DFT results

a single Rh adatom on Re(0001); transition-state theory on PBEsol with r2SCAN+rVV10's prefactor (remark: the same calculation in r2SCAN+rVV10 missed its lab check on barriers); rate constant k_hop(25 °C) per path, easiest direction: 390 s⁻¹; rate constant k_hop(100 °C) per path, easiest direction: 39000 s⁻¹; rate constant k_hop(250 °C) per path, easiest direction: 7.5e+06 s⁻¹; rate constant k_hop(400 °C) per path, easiest direction: 1.4e+08 s⁻¹
single Pt adatom on 3%-biaxially-tensile-strained monolayer MoS2; transition-state theory on rev-vdW-DF2 with r2SCAN+rVV10's prefactor (remark: the same calculation in r2SCAN+rVV10 missed its lab check on barriers); rate constant k_hop(25 °C) per path, easiest direction: 22 s⁻¹; rate constant k_hop(100 °C) per path, easiest direction: 3500 s⁻¹; rate constant k_hop(250 °C) per path, easiest direction: 1.1e+06 s⁻¹; rate constant k_hop(400 °C) per path, easiest direction: 2.8e+07 s⁻¹
single Ir atom adsorbed on the Au(111) surface at a biaxial tensile strain of 1.5%; transition-state theory on PBEsol with r2SCAN+rVV10's prefactor (remark: not checked against measurements; functionals disagree on its spin; only a scale, as the barrier is under 3 kT); rate constant k_hop(400 °C) per path, easiest direction: 1.5e+11 s⁻¹
a single Ti adatom on Cu(110) under 3% of biaxial tension; transition-state theory on PBEsol with r2SCAN+rVV10's prefactor (remark: not checked against measurements; the adatom is metastable, as it's lower once it enters or rearranges the surface); rate constant k_hop(25 °C) per path, easiest direction: 4.5e+10 s⁻¹; rate constant k_hop(100 °C) per path, easiest direction: 1e+11 s⁻¹
Al self-adatom on Al(111) with 25 at.% Ti in the outermost layer; transition-state theory on RPBE with r2SCAN+rVV10's prefactor (remark: not checked against measurements; the added element's arrangement is assumed; only a scale, as the barrier is under 3 kT); rate constant k_hop(25 °C) per path, easiest direction: 1.8e+11 s⁻¹; rate constant k_hop(100 °C) per path, easiest direction: 3.1e+11 s⁻¹; rate constant k_hop(250 °C) per path, easiest direction: 6e+11 s⁻¹; rate constant k_hop(400 °C) per path, easiest direction: 8.5e+11 s⁻¹
a single Zr adatom on bare TiC(100); transition-state theory on rev-vdW-DF2 with r2SCAN+rVV10's prefactor (remark: the same calculation in r2SCAN+rVV10 missed its lab check on barriers); rate constant k_hop(25 °C) per path, easiest direction: 8100 s⁻¹; rate constant k_hop(100 °C) per path, easiest direction: 520000 s⁻¹; rate constant k_hop(250 °C) per path, easiest direction: 6.1e+07 s⁻¹; rate constant k_hop(400 °C) per path, easiest direction: 8.5e+08 s⁻¹
one Mo adatom on the Pt(111) surface biaxially compressed by 1.5%; transition-state theory on RPBE with r2SCAN+rVV10's prefactor (remark: not checked against measurements); rate constant k_hop(25 °C) per path, easiest direction: 2.3e+08 s⁻¹; rate constant k_hop(100 °C) per path, easiest direction: 1.9e+09 s⁻¹; rate constant k_hop(250 °C) per path, easiest direction: 2.1e+10 s⁻¹; rate constant k_hop(400 °C) per path, easiest direction: 8.2e+10 s⁻¹
single Al atom adsorbed on the W(110) surface at a biaxial tensile strain of 3%; transition-state theory on r2SCAN+rVV10 (remark: not checked against measurements); rate constant k_hop(25 °C) per path, easiest direction: 150 s⁻¹; rate constant k_hop(100 °C) per path, easiest direction: 19000 s⁻¹; rate constant k_hop(250 °C) per path, easiest direction: 4.9e+06 s⁻¹; rate constant k_hop(400 °C) per path, easiest direction: 1.1e+08 s⁻¹
one adsorbed Nb atom on an Rh(100) substrate; transition-state theory on PBEsol with r2SCAN+rVV10's prefactor (remark: the same calculation in r2SCAN+rVV10 missed its lab check on barriers; the adatom is metastable, as it's lower once it enters or rearranges the surface); rate constant k_hop(25 °C) per path, easiest direction: 6.8e-07 s⁻¹; rate constant k_hop(100 °C) per path, easiest direction: 0.0036 s⁻¹; rate constant k_hop(250 °C) per path, easiest direction: 63 s⁻¹; rate constant k_hop(400 °C) per path, easiest direction: 14000 s⁻¹
one adsorbed F atom on an Ag(100) substrate; transition-state theory on PBEsol with r2SCAN+rVV10's prefactor (remark: the same calculation in r2SCAN+rVV10 missed its lab check on barriers); rate constant k_hop(25 °C) per path, easiest direction: 1.1e+10 s⁻¹; rate constant k_hop(100 °C) per path, easiest direction: 3e+10 s⁻¹
one Na adatom on adsorbate-free anatase TiO2(101); transition-state theory on PBEsol with r2SCAN+rVV10's prefactor (remark: the same calculation in r2SCAN+rVV10 missed its lab check on barriers); rate constant k_hop(25 °C) per path, easiest direction: 660 s⁻¹; rate constant k_hop(100 °C) per path, easiest direction: 60000 s⁻¹; rate constant k_hop(250 °C) per path, easiest direction: 1e+07 s⁻¹; rate constant k_hop(400 °C) per path, easiest direction: 1.8e+08 s⁻¹
a single In adatom on Pd(111); transition-state theory on r2SCAN+rVV10 with PBEsol's prefactor (remark: this method missed its lab check on barriers; the slab's magnetism may be an artefact; only a scale, as the barrier is under 3 kT); rate constant k_hop(250 °C) per path, easiest direction: 1.4e+11 s⁻¹; rate constant k_hop(400 °C) per path, easiest direction: 2.4e+11 s⁻¹
one adsorbed Na atom on an Ni(111) substrate; transition-state theory on RPBE (remark: the same calculation in r2SCAN+rVV10 missed its lab check on barriers; a barrier under about 0.01 eV isn't resolved; the prefactor is assumed, and may be tenfold off; only a scale, as the barrier is under 3 kT); rate constant k_hop(25 °C) per path, easiest direction: 5.3e+12 s⁻¹; rate constant k_hop(100 °C) per path, easiest direction: 6.9e+12 s⁻¹; rate constant k_hop(250 °C) per path, easiest direction: 1e+13 s⁻¹; rate constant k_hop(400 °C) per path, easiest direction: 1.3e+13 s⁻¹
Fe adatom on single-layer 1T-PtSe2; transition-state theory on HSE06//r2SCAN+rVV10 with r2SCAN+rVV10's prefactor (remark: the same calculation in r2SCAN+rVV10 missed its lab check on barriers; the program warned about an electronic state; may depend on the cell and k-mesh); rate constant k_hop(25 °C) per path, easiest direction: 1.1e+07 s⁻¹; rate constant k_hop(100 °C) per path, easiest direction: 1.4e+08 s⁻¹; rate constant k_hop(250 °C) per path, easiest direction: 2.6e+09 s⁻¹; rate constant k_hop(400 °C) per path, easiest direction: 1.3e+10 s⁻¹
Co adatom on graphene, biaxial tensile strain ε = 1.5%, single-adatom limit; transition-state theory on r2SCAN+rVV10 (remark: this method missed its lab check on barriers; functionals disagree on its spin); rate constant k_hop(25 °C) per path, easiest direction: 7.4e+10 s⁻¹; rate constant k_hop(100 °C) per path, easiest direction: 1.7e+11 s⁻¹
a single Co adatom on Ru(0001) with Mg in a quarter of its top layer; transition-state theory on r2SCAN+rVV10 with PBEsol's prefactor (remark: not checked against measurements; the slab's magnetism may be an artefact; the added element's arrangement is assumed); rate constant k_hop(25 °C) per path, easiest direction: 2e-05 s⁻¹; rate constant k_hop(100 °C) per path, easiest direction: 0.065 s⁻¹; rate constant k_hop(250 °C) per path, easiest direction: 640 s⁻¹; rate constant k_hop(400 °C) per path, easiest direction: 100000 s⁻¹
single Ga adatom on monolayer MoTe2; transition-state theory on r2SCAN+rVV10 (remark: this method missed its lab check on barriers); rate constant k_hop(25 °C) per path, easiest direction: 2.6e+08 s⁻¹; rate constant k_hop(100 °C) per path, easiest direction: 1.9e+09 s⁻¹; rate constant k_hop(250 °C) per path, easiest direction: 1.8e+10 s⁻¹; rate constant k_hop(400 °C) per path, easiest direction: 6.2e+10 s⁻¹
a single Co adatom on Co(0001) with Cr in a quarter of its top layer; transition-state theory on RPBE (remark: not checked against measurements; a lower route may have been missed; the added element's arrangement is assumed); rate constant k_hop(25 °C) per path, easiest direction: 3600 s⁻¹; rate constant k_hop(100 °C) per path, easiest direction: 230000 s⁻¹; rate constant k_hop(250 °C) per path, easiest direction: 2.6e+07 s⁻¹; rate constant k_hop(400 °C) per path, easiest direction: 3.5e+08 s⁻¹
one adsorbed Ga atom on an Ta(110) substrate; transition-state theory on PBEsol with r2SCAN+rVV10's prefactor (remark: the same calculation in r2SCAN+rVV10 missed its lab check on barriers); rate constant k_hop(25 °C) per path, easiest direction: 870000 s⁻¹; rate constant k_hop(100 °C) per path, easiest direction: 1.9e+07 s⁻¹; rate constant k_hop(250 °C) per path, easiest direction: 6.2e+08 s⁻¹; rate constant k_hop(400 °C) per path, easiest direction: 4.3e+09 s⁻¹
one Ag adatom on the Ir(111) surface biaxially compressed by 1.5%; transition-state theory on PBEsol with r2SCAN+rVV10's prefactor (remark: not checked against measurements); rate constant k_hop(25 °C) per path, easiest direction: 2e+10 s⁻¹; rate constant k_hop(100 °C) per path, easiest direction: 4.6e+10 s⁻¹
a single Au adatom on Si(111), with one Cl on each top Si atom; transition-state theory on PBEsol with r2SCAN+rVV10's prefactor (remark: the same calculation in r2SCAN+rVV10 missed its lab check on barriers; the adatom is metastable, as it's lower once it enters or rearranges the surface); rate constant k_hop(25 °C) per path, easiest direction: 4.6e+06 s⁻¹; rate constant k_hop(100 °C) per path, easiest direction: 5.2e+07 s⁻¹; rate constant k_hop(250 °C) per path, easiest direction: 8.3e+08 s⁻¹; rate constant k_hop(400 °C) per path, easiest direction: 3.8e+09 s⁻¹
a single Ge adatom on monolayer 1T-ZrS2; transition-state theory on HSE06//r2SCAN+rVV10 with r2SCAN+rVV10's prefactor (remark: the same calculation in r2SCAN+rVV10 missed its lab check on barriers; the program warned about an electronic state; may depend on the cell and k-mesh); rate constant k_hop(25 °C) per path, easiest direction: 2600 s⁻¹; rate constant k_hop(100 °C) per path, easiest direction: 180000 s⁻¹; rate constant k_hop(250 °C) per path, easiest direction: 2.2e+07 s⁻¹; rate constant k_hop(400 °C) per path, easiest direction: 3.1e+08 s⁻¹
lone silver adatom on a hexagonal BN monolayer; transition-state theory on rev-vdW-DF2 (remark: the same calculation in r2SCAN+rVV10 missed its lab check on barriers; the search for paths was incomplete; the saddle is unconfirmed; the prefactor is assumed, and may be tenfold off; only a scale, as the barrier is under 3 kT); rate constant k_hop(25 °C) per path, easiest direction: 5.5e+12 s⁻¹; rate constant k_hop(100 °C) per path, easiest direction: 7.1e+12 s⁻¹; rate constant k_hop(250 °C) per path, easiest direction: 1e+13 s⁻¹; rate constant k_hop(400 °C) per path, easiest direction: 1.3e+13 s⁻¹
single zinc adatom on a bare GaAs(110) surface; transition-state theory on rev-vdW-DF2 with r2SCAN+rVV10's prefactor (remark: the same calculation in r2SCAN+rVV10 missed its lab check on barriers); rate constant k_hop(25 °C) per path, easiest direction: 36000 s⁻¹; rate constant k_hop(100 °C) per path, easiest direction: 1.5e+06 s⁻¹; rate constant k_hop(250 °C) per path, easiest direction: 1e+08 s⁻¹; rate constant k_hop(400 °C) per path, easiest direction: 1e+09 s⁻¹